First-principles data

With SCC-DFTB (tight binding), we obtain for the Ag (111) surface (thickness t = 9.4 Å) a γ_surf of 1.05 J m⁻². As measured, Ag (Fm-3m) has a mean surface energy of 1.13 J/m².
Calculations on the CoNiGeSi (110) surface (#25) (thickness t = 8.9 Å) with PBEsol yield a γ_surf of 1.25 J m⁻².
With PET-OMat-S (machine-learned potential), we obtain for the HfVO4 (001) surface (#14) (thickness t = 15.3 Å) a γ_surf of 1.12 J m⁻².
With RPBE, we obtain for the (100) surface of WMoIn2As2 (C2/m) (9.3 Å film) (remark: doubtful: it includes the strain energy of another functional's geometry) a γ_surf of -0.27 J m⁻².
With PBE, we obtain for the (010) surface of LuScAlN3 (Imm2) (9.0 Å film) (remark: doubtful: it includes the strain energy of another functional's geometry) a γ_surf of 0.92 J m⁻².
Calculations on the Sn2GeSeTe2 (11-20) surface (#156) (thickness t = 4.3 Å) with r2SCAN yield a γ_surf of 0.18 J m⁻².
With PBEsol, we obtain for the (100) surface of NaPd3 (I4/mmm) (3.9 Å film) a γ_surf of 0.80 J m⁻².
Calculations on the LaY3O6 (11-20) surface (#156) (thickness t = 5.6 Å) with r2SCAN+rVV10 yield a γ_surf of 1.63 J m⁻².
With PBEsol, we obtain for the In2GaAs2Sb (100) surface (#44) (thickness t = 8.6 Å) a γ_surf of 0.53 J m⁻².
With PBEsol, we obtain for the CoIr2 (0001) surface (#164) (thickness t = 6.4 Å) a γ_surf of 2.25 J m⁻².
With PBEsol, we obtain for the (11-20) surface of Mg2AsI (R3m) (6.6 Å film) a γ_surf of 0.37 J m⁻².
Calculations on the (110) surface of HfTiSi4 (F222) (4.2 Å film) with AM05 (remark: doubtful: it includes the strain energy of another functional's geometry) yield a γ_surf of 2.23 J m⁻².
With MEAM (force field), we obtain for the hcp Fe (10-11) surface (#194) (thickness t = 7.5 Å) a γ_surf of 2.27 J m⁻². When Fe (phase not stated) is measured, the mean surface energy is 2 J/m² (high temperature, creep of wires).
With LDA, we obtain for the Lu (0001) surface (#194) (thickness t = 13.4 Å) (remark: doubtful: it includes the strain energy of another functional's geometry) a γ_surf of 1.35 J m⁻².
Calculations on the rocksalt TiC (110) surface (thickness t = 15.3 Å) with PBE yield a γ_surf of 3.63 J m⁻². In the lab, TiC (Fm-3m) shows a mean surface energy of 1.19 J/m² (polycrystal).
With LDA, we obtain for the ReGe2 (100) surface (#12) (thickness t = 8.0 Å) (remark: doubtful: it includes the strain energy of another functional's geometry) a γ_surf of 1.87 J m⁻².